* K2LiBS3 (space group C2): HSE calculated smallest direct band-gap energy Eg,dir 4.17 eV, calculated Eg^SOC 4.09 eV
* Ca₄Ti₄O₁₁ (space group Pm, #6): r²SCAN+U Ti 3d electron count per atom (filled states) 2.0, band center ε_3d − E_VBM of occupied Ti states -5.20 eV, O 2p electron count per atom (filled states) 5.1, band center ε_2p − E_VBM of occupied O states -4.83 eV
* Ag₅Au₂In (space group Pbam, #55): r²SCAN distance between the nearest silver and gold atoms 2.89 angstrom, distance between the nearest gold and indium atoms 2.90 angstrom, nearest-neighbour spacing d(Ag–Ag) 2.91 angstrom
* La₂Cu₂In (space group Pbam, #55): r²SCAN mean atoms-in-molecules (AIM) charge on La 1.32 e, mean atoms-in-molecules (AIM) charge on Cu -0.86 e, mean atoms-in-molecules (AIM) charge on In -0.93 e